| Crystal | Space group | Case | Theory | Remark | Result | expt. |
|---|---|---|---|---|---|---|
| BaSrZrTiO6 | Pmmm | - | PBE | - | hole mass (harmonic mean over directions) 1.237 m_e | - |
| Al₂PAs | Pm | - | PBEsol | - | mean distance from the Al site to its 4 nearest neighbours 2.413 Å | - |
| CaGaGeH | P3m1 | - | HSE06 | - | calculated band gap 1.0 eV | - |
| Ga₈Te₂Se₃S₃ | P3m1 | - | PET-OMat-S+D3(BJ) (machine-learned potential) | without LO-TO splitting | highest zone-center phonon frequency 311 cm⁻¹ | - |
| Ti₁₀Ge₅Si | Amm2 | - | PET-OMAD-S (machine-learned potential) | - | bulk modulus 130 GPa | - |
| BaSrMoWO₈ | I-4 | - | PBEsol | - | calculated band gap 3.9 eV | - |
| Hf₂SiN₄ | Cc | - | PBEsol | - | mean electron effective mass 1.47 electron masses | - |
| LiFeN | P6₃mc | under uniaxial strain of +0.75% in the [0001] direction | HSE06 | - | calculated band gap 0.9 eV | - |
| SnSi₅Ge₆ | C2 | - | r2SCAN | without LO-TO splitting | highest zone-center phonon frequency 409 cm⁻¹ | - |
| NiCdSb₃ | I4mm | using the PtCdSb₃ cell parameters | rVV10 | doubtful | density of states within about 0.2 eV of the Fermi level 0.587 states/eV per atom | - |
| Sn₅C₄Ge | P3m1 | - | PET-OMAD-S (machine-learned potential) | doubtful: it relaxed to a cell whose proportions differ from the given one's by over 8%; without LO-TO splitting | highest zone-center phonon frequency 636 cm⁻¹ | - |
| K2CuF4 | Fmmm | - | LDA | not the ground state | largest spin moment on one atom 0.007 μB | - |
| Zn₂SSe | R-3m | - | PET-MAD-S 1.6 (machine-learned potential) | - | lowest optical phonon at the zone centre (negative if imaginary) -71.03 cm⁻¹ | - |
| SnZnO2 | P4/nmm | - | LDA | doubtful: it includes the strain energy of another functional's geometry | formation energy -1.3 eV per atom | - |
| ZrWS₂ | Pmm2 | under uniaxial strain of -2% in the [010] direction | PBE | - | lattice constant a 3.321 Å; lattice constant b 3.310 Å; lattice constant c 5.788 Å; density 8.853 g/cm³; mean distance to the nearest neighbour 2.520 Å; shortest distance from S to its first shell of neighbours 2.486 Å | - |
| Ge3C2 | Imm2 | - | r2SCAN+rVV10 | doubtful: it includes the strain energy of another functional's geometry | formation energy 0.8 eV per atom | - |
| LaCuNCl | R3m | under 6 GPa pressure | PBEsol | - | volume 21 Å³ per atom | - |
| GaAlAsSb | P3m1 | +1% biaxial strain in the (0001) plane | LDA | - | lattice constant a 4.157 Å; lattice constant c 6.760 Å; density 4.815 g/cm³; mean distance to the nearest neighbour 2.494 Å; shortest distance from Ga to its first shell of neighbours 2.444 Å; longest distance from Ga to its first shell of neighbours 2.581 Å | - |
| TeSe | P4/mmm | -1.5% uniaxial strain along [110] | PBEsol+SOC | - | density of states within about 0.2 eV of the Fermi level 0.539 states/eV per atom; mean Fermi velocity 13.58 10⁵ m/s; energy relative to the unstrained cell 1.635 meV/atom; uniaxial stress, positive in tension -1.467 GPa | - |
| PdRu₂Si₃ | P4mm | - | LDA | - | density of states within about 0.4 eV of the Fermi level 0.509 states/eV per atom | - |
| Fe₆TeSe₅ | R3 | under 2 GPa pressure | PBE | - | lattice constant a 6.325 Å; lattice constant c 17.89 Å; density 6.894 g/cm³; mean distance to the nearest neighbour 2.462 Å; shortest distance from Te to its first shell of neighbours 2.831 Å; longest distance from Te to its first shell of neighbours 2.831 Å | - |
| GeSiN₂O | Cm | - | PBE | - | volume 13 Å³ per atom | - |
| Li₃LaPAs | P3m1 | - | PBE | - | calculated smallest direct gap 0.902 eV | - |
| Nb₂W₂S₃Se₅ | P3m1 | - | GFN1-xTB (tight binding) | - | density of states within about 0.4 eV of the Fermi level 0.539 states/eV per atom | - |
| La₂MnSnO₆ | C2/m | - | AM05 | - | calculated band gap 0.6 eV | - |
| HfZrO₄ | Cmmm | - | PBEsol | - | static dielectric constant 30 | Hf0.5Zr0.5O2 (alloy): static permittivity = 61 (10 nm film, 1 kHz, zero bias, oxygen-deficient (0.1 s ozone dose), mixed orthorhombic/tetragonal, small-signal capacitance) |
| La₂VAlO₆ | P4/mmm | - | PBEsol | - | density of states within about 0.2 eV of the Fermi level 0.220 states/eV per atom; spin polarisation near the Fermi level 73.03 %; largest spin moment on one atom 1.460 μB | - |
| SnSi₉C₂ | Cm | - | PET-OMat-S (machine-learned potential) | - | shear modulus (Hill average) 59.20 GPa; Young's modulus (Hill average) 148.2 GPa | - |
| Sr₂TiSnO₆ | P4/m | biaxially strained by -2.25% in the (110) plane | PBE | - | calculated smallest direct gap 3.184 eV | - |
| W2Mg3 | Fmmm | - | PBE | - | density of states within about 0.2 eV of the Fermi level 0.481 states/eV per atom | - |
| La6ZnAlC2 | P4/mmm | on the lattice of La6ZnInC2 | PBEsol | - | density of states within about 0.2 eV of the Fermi level 1.054 states/eV per atom | - |
| LiSi₂ | I4/mcm | - | PBE | - | density of states within about 0.2 eV of the Fermi level 0.324 states/eV per atom | - |